HSE06+rVV10 on r²SCAN+rVV10 geometries gives single Ag atom on freestanding 1T-SnS2 monolayer with one S vacancy in the top S layer (remark: not checked against measurements) a through-sheet diffusion barrier from above, starting at the landing site of 1.29 eV and an Eb(bottom→top) through the sheet, referenced to the landing site of 1.36 eV.

RPBE on r²SCAN+rVV10 geometries predicts that K adatom on a free-standing 1H-MoTe2 monolayer with a V_Te2 column vacancy (top and bottom Te of the same column missing) (remark: not checked against measurements; the highest hop lies on one face, not in the crossing) has a trans-sheet penetration energy barrier measured from the as-landed position of 2.74 eV.

rev-vdW-DF2 on r²SCAN+rVV10 geometries predicts that single Ag atom on suspended monolayer h-BN with a B monovacancy, 6% biaxial tension applied (remark: not checked against measurements; leaving the opening costs more) has a trans-sheet penetration energy barrier measured from the as-landed position of 0.68 eV.

r²SCAN+rVV10 gives one Al atom on free-standing monolayer h-BN with a four-atom hole (one N and its three neighbours) whose 6 rim atoms each carry one H (remark: not checked against measurements) a trans-sheet penetration energy barrier measured from the as-landed position of 0.97 eV.

r²SCAN+rVV10 gives Ti adatom on a free-standing 1H-MoTe2 monolayer with a V_Te2 column vacancy (top and bottom Te of the same column missing) (remark: not checked against measurements; assumes that the spin changes freely; leaving the opening costs more) a trans-sheet penetration energy barrier measured from the as-landed position of 0.94 eV.

RPBE on r²SCAN+rVV10 geometries predicts that one Ag atom on free-standing monolayer 1H-MoSe2 with O in place of one Se of the upper face (remark: not checked against measurements) has a through-sheet diffusion barrier from above, starting at the landing site of 4.44 eV and an Eb(bottom→top) through the sheet, referenced to the landing site of 4.49 eV.

r²SCAN+rVV10 predicts that one Re atom on free-standing monolayer h-BN with a six-atom hole (one ring) whose 6 rim atoms each carry one H (remark: not checked against measurements; the path didn't fully converge; a trap on the path costs more to leave) has a trans-sheet penetration energy barrier measured from the as-landed position of 0.24 eV.

r²SCAN+rVV10 gives one Mn atom on unsupported perfect graphene (remark: not checked against measurements; assumes that the spin changes freely) a trans-sheet penetration energy barrier measured from the as-landed position of 8.27 eV.

HSE06+rVV10 on r²SCAN+rVV10 geometries predicts that Mn single atom + V_S(top) in free-standing 1H-WS2 monolayer (remark: not checked against measurements; assumes that the spin changes freely) has a through-sheet diffusion barrier from above, starting at the landing site of 6.33 eV and an Eb(bottom→top) through the sheet, referenced to the landing site of 4.40 eV.

rev-vdW-DF2 on r²SCAN+rVV10 geometries gives single Re atom on unsupported graphene with a six-carbon pore, one hexagon in size, whose 6 pore-edge atoms are substituted by O (remark: not checked against measurements) a trans-sheet penetration energy barrier measured from the as-landed position of 0.52 eV.

HSE06+rVV10 on r²SCAN+rVV10 geometries predicts that isolated Cr atom on substrate-free 1T-TiS2 single layer with a cross-layer S vacancy pair on nearest-neighbour top and bottom sites (remark: not checked against measurements; the empty opening is metastable; assumes that the spin changes freely) has a trans-sheet penetration energy barrier measured from the as-landed position of 1.53 eV.

rev-vdW-DF2 on r²SCAN+rVV10 geometries predicts that one Pd atom on free-standing monolayer graphene with a single C vacancy at 4% biaxial stretching (remark: not checked against measurements; the saddle is unconfirmed; leaving the opening costs more) has a trans-sheet penetration energy barrier measured from the as-landed position of 1.83 eV.

rev-vdW-DF2 on r²SCAN+rVV10 geometries gives one Cu atom on free-standing monolayer 1H-MoTe2 with two Te vacancies, one in each face and as close as they can be (remark: not checked against measurements; leaving the opening costs more) a trans-sheet penetration energy barrier measured from the as-landed position of 0.89 eV.

r²SCAN+rVV10 gives Ru single atom + V_S(top) in free-standing 1H-WS2 monolayer (remark: not checked against measurements) a through-sheet diffusion barrier from above, starting at the landing site of 5.05 eV and an Eb(bottom→top) through the sheet, referenced to the landing site of 2.77 eV.

HSE06+rVV10 on r²SCAN+rVV10 geometries predicts that one Cs atom on freestanding single-layer h-BN with an isolated N monovacancy (remark: not checked against measurements; assumes that the spin changes freely) has a through-sheet diffusion barrier from above, starting at the landing site of 10.22 eV and an Eb(bottom→top) through the sheet, referenced to the landing site of 10.22 eV.

rev-vdW-DF2 on r²SCAN+rVV10 geometries predicts that single strontium atom on free-standing graphene with a divacancy whose 4 rim carbons each carry one H (remark: not checked against measurements) has a trans-sheet penetration energy barrier measured from the as-landed position of 3.28 eV and an energy barrier for passing through the monolayer from its lowest-energy site of 3.29 eV.

r²SCAN+rVV10 predicts that one Pd atom on unsupported monolayer h-BN with a hole formed by removing one N and its three neighbours, its 6 rim atoms each bonded to one H (remark: not checked against measurements) has a trans-sheet penetration energy barrier measured from the as-landed position of 0.50 eV.

RPBE on r²SCAN+rVV10 geometries predicts that Bi adatom on a free-standing graphene sheet with a C monovacancy edged by 3 N dopants, one on each rim site (remark: not checked against measurements; assumes that the spin changes freely) has a trans-sheet penetration energy barrier measured from the as-landed position of 5.28 eV.

rev-vdW-DF2 on r²SCAN+rVV10 geometries predicts that Mo adatom on free-standing monovacancy graphene (one C atom missing) (remark: not checked against measurements; leaving the opening costs more) has a trans-sheet penetration energy barrier measured from the as-landed position of 4.24 eV.

RPBE on r²SCAN+rVV10 geometries gives one Al atom on free-standing monolayer 1H-MoS2 with O in place of both S atoms of one column (remark: not checked against measurements) a trans-sheet penetration energy barrier measured from the as-landed position of 3.76 eV.

r²SCAN+rVV10 predicts that single Ir atom on free-standing monolayer 1H-MoSe2 with one Se of the top layer substituted by O (remark: not checked against measurements; a trap on the path costs more to leave; from below, a trap on the path costs more to leave) has a through-sheet diffusion barrier from above, starting at the landing site of 0.75 eV and an Eb(bottom→top) through the sheet, referenced to the landing site of 1.07 eV.

RPBE on r²SCAN+rVV10 geometries gives one Co atom on free-standing pristine monolayer 1H-WSe2, at 2% biaxial tension (remark: not checked against measurements; a trap on the path costs more to leave) a trans-sheet penetration energy barrier measured from the as-landed position of 0.68 eV.

RPBE on r²SCAN+rVV10 geometries predicts that one Ag atom on suspended single-layer 1H-MoS2 with a pair of neighbouring V_S in the upper face (remark: not checked against measurements) has a through-sheet diffusion barrier from above, starting at the landing site of 5.48 eV and an Eb(bottom→top) through the sheet, referenced to the landing site of 4.40 eV.

RPBE on rev-vdW-DF2 geometries predicts that one Zr atom on suspended single-layer 1H-TaS2 containing one Ta vacancy (remark: not checked against measurements; a trap on the path costs more to leave; leaving the opening costs more) has a trans-sheet penetration energy barrier measured from the as-landed position of 0.03 eV.

RPBE on r²SCAN+rVV10 geometries gives single Ga atom on freestanding 1T-HfSe2 monolayer with one Se vacancy in the top Se layer (remark: not checked against measurements; assumes that the spin changes freely) a through-sheet diffusion barrier from above, starting at the landing site of 2.09 eV and an Eb(bottom→top) through the sheet, referenced to the landing site of 2.01 eV.

rev-vdW-DF2 on r²SCAN+rVV10 geometries gives Co adatom on a free-standing 1H-MoSe2 monolayer with two neighbouring V_Se2 column vacancies, top and bottom Se missing in each (remark: not checked against measurements; assumes that the spin changes freely; leaving the opening costs more) a trans-sheet penetration energy barrier measured from the as-landed position of 1.40 eV and an energy barrier for passing through the monolayer from its lowest-energy site of 1.63 eV.

rev-vdW-DF2 on r²SCAN+rVV10 geometries predicts that one Al atom on free-standing pristine graphene, at 6% biaxial tension (remark: not checked against measurements) has a trans-sheet penetration energy barrier measured from the as-landed position of 6.15 eV.

rev-vdW-DF2 on r²SCAN+rVV10 geometries gives one hafnium atom on an unsupported, defect-free monolayer of 1T-HfS2 (remark: not checked against measurements) a trans-sheet penetration energy barrier measured from the as-landed position of 2.38 eV.

r²SCAN+rVV10 gives single Sb atom on free-standing monolayer 1H-WSe2 with one Se of the top layer substituted by O (remark: not checked against measurements; assumes that the spin changes freely) a through-sheet diffusion barrier from above, starting at the landing site of 5.31 eV and an Eb(bottom→top) through the sheet, referenced to the landing site of 5.16 eV.

RPBE on r²SCAN+rVV10 geometries gives one Sr atom on defect-free freestanding single-layer InSe (remark: not checked against measurements; may not be converged; a trap on the path costs more to leave) a trans-sheet penetration energy barrier measured from the as-landed position of 1.29 eV.

r²SCAN+rVV10 gives one Cu atom on free-standing graphene with a trivacancy (remark: not checked against measurements; the atom falls into the opening, which then holds it; leaving the opening costs more) a trans-sheet penetration energy barrier measured from the as-landed position of 0.00 eV.

r²SCAN+rVV10 gives Au adatom on a free-standing 1H-WSe2 monolayer with two neighbouring V_Se2 column vacancies, top and bottom Se missing in each (remark: not checked against measurements; leaving the opening costs more) a trans-sheet penetration energy barrier measured from the as-landed position of 1.11 eV.